Calculated properties

## ScGa2Al3N6 [C2/m]
DFT (PBEsol) results
calculated electronic band gap: 2.87 eV

## BiFe2AlO6 [R3], neutral Bi vacancy, 40-atom cell
AM05 results
total spin magnetic moment of the cell: 3 μB
largest local spin magnetic moment μ_spin: 3.728 μB

## CoNiGeSi [Pmc21], (010) surface, 5.8 Å film
DFT (PBE) results
workfunction: 4.24 eV

## Hf2Ti2CN3 [R-3m, No. 166], substitutional P on the N site (next to 3 Hf and 3 Ti), doped with 16.7% phosphorus
DFT (PBE) results
DOS within ~0.4 eV of E_F: 0.323 states/eV per atom

## ordered SnSi1.5Ge1.5C(11-20) slab [R3m, No. 160], 5.6 Å thick film
r2SCAN meta-GGA results
remark: doubtful: it includes the strain energy of another functional's geometry
surface formation energy: 0.63 J m-2

## B2 RuTi [Pm-3m], Zn substituting for Ti, 12.5% Zn
r2SCAN meta-GGA results
DOS within ~0.4 eV of E_F: 0.338 states/eV per atom

## SnGe [R-3m]
DFT-LDA results
average volume per atom: 27.9 Å^3/atom

## wurtzite ZnTe [P63mc, No. 186], substitutional I on the Te site, substituted fraction x = 1/18
DFT (PBEsol) results
remark: doubtful
energy of substitution: 1.01 eV

## tungsten sulfide WS3 [P4/ncc, No. 130], isolated sheet, 1 layer thick
HSE06@PBE results
EA: 4.29 eV

## sodium gold fluoride NaAuF4 [I4/mcm, No. 140], substitutional Sn on the Au site, substituted fraction x = 1/4
HSE06@PBE results
remark: doubtful
calculated max. energy gap near E_F: 2.567 eV

## ordered InGa0.5Al0.5O3 [R3, No. 146]
DFT (PBEsol) results
ΔE_f: -2.03 eV per atom

## hafnium boride HfB2, slab model of the (11-20) surface, ~8 Å thick
WC results
DOS within ~0.2 eV of E_F: 0.443 states/eV per atom

## ordered AlAs0.75P0.25 [P-43m, No. 215]
DFT-LDA results
conduction-band effective mass: 0.31 mₑ

## iron cobalt nickel silicide Fe2Co6NiSi3 [P-3m1, No. 164]
DFT-LDA results
DOS within ~0.4 eV of E_F: 0.796 states/eV per atom
spin polarisation near the Fermi level: -42.77 %
largest local spin magnetic moment μ_spin: 2.902 μB

## dhcp Cu(0001) slab, 10.5 Å thick film
EAM (force field) results
surface formation energy: 1.17 J m-2
expt.: Cu (fcc, Fm-3m): mean surface energy = 1.7 J/m²

## ordered Hf0.5Zr0.5S2 [C2/m, No. 12], isolated sheet, 2L
DFT (PBEsol) results
EA: 5.61 eV

## Ti3Hf2C2N3 [I4/mmm, No. 139]
DFT (PBEsol) results
DOS within ~0.4 eV of E_F: 0.350 states/eV per atom

## hafnium tungsten carbide Hf3W3C5 [Cm, No. 8]
DFT-LDA results
remark: doubtful: it includes the strain energy of another functional's geometry
ΔE_f: -0.59 eV per atom

## CsCl-type CsBr [Pm-3m, No. 221], neutral Li at an interstitial site, 32-atom supercell
DFT (PBEsol) results
largest host-atom relaxation distance: 0.522 Å

## CdI2-type IrTe2
PBE+D3(BJ) results
DOS within ~0.4 eV of E_F: 0.526 states/eV per atom

## A-Ce2O3
DFT (PBEsol) results
remark: doubtful
DOS within ~0.2 eV of E_F: 1.701 states/eV per atom

## gallium vanadium nitride Ga3V3N8 [Pm, No. 6], substitutional Si on the N site (site 3 of 8), substituted fraction x = 1/16
AM05 results
total spin magnetic moment of the cell: 3 μB
largest local spin magnetic moment μ_spin: 0.647 μB

## nickel aluminum bismuth antimonide Ni8Al4BiSb3 [Cm, No. 8]
DFT-LDA results
average bond length from Bi to its 15 closest atoms: 2.984 Å
average bond length from Sb to its 15 closest atoms: 2.962 Å

## MgCdTe2 [R3m], (11-20) surface, 9.3 Å film
DFT (PBE) results
calculated lowest direct band-gap energy E_dir: 1.849 eV